LAK on r2SCAN geometries gives an O atom (bonded to 3 Ga; 2.73 Å from the defect) at an O vacancy (charge 0; the missing O was bonded to 2 Ga and 1 Zn; nearest metals Ga at 1.6 Å, Ga at 1.7 Å, Zn at 2.6 Å, Ga at 3.0 Å and Ga at 3.3 Å) in amorphous Ga-Zn-O with Ga:Zn = 5:1 (remark: such values missed their lab check; a learned potential made the glass) a ¹⁷O quadrupole coupling C_Q (eQV_zz/h) of 5.66 MHz.
LAK on r2SCAN geometries predicts that an O atom (bonded to 3 In and 1 Ga; 3.14 Å from the defect) at an O vacancy holding two H (charge +2; as one H on metal and a hydroxyl; the missing O was bonded to 2 Ga; nearest metals Ga at 1.8 Å, Ga at 2.0 Å, Ga at 2.7 Å, In at 3.3 Å and In at 3.5 Å) in amorphous In-Ga oxide (In:Ga = 1:2) (remark: such values missed their lab check; a learned potential made the glass) has a ¹⁷O quadrupole coupling C_Q (eQV_zz/h) of 1.27 MHz.